Computed values

compound; system; theory; remark; log10 of the uptake rate on TiN(100) over that on SiO2 (150 °C); log10 of the uptake rate on TiN(100) over that on SiO2 (250 °C)
clean TiN(100) vs. a-SiO2 with 4.1 OH/nm²; "initial uptake of tetrakis(dimethylamido)molybdenum after the inhibitor (dimethylamino)trimethylsilane (100 Pa; a full layer wherever it stays), precursor at 10 Pa"; transition-state theory on optB88-vdW//r2SCAN+rVV10 (no better than guessing on published processes); "r2SCAN+rVV10 missed its lab check on sticking probabilities; first steps on ideal surfaces, not a film's selectivity; one patch of a glass that a learned potential made; the slab has a lower form; this approach missed its lab check on selectivity; uptake on SiO2 is rough; uptake on TiN(100) may be too high"; 31.6; 27.2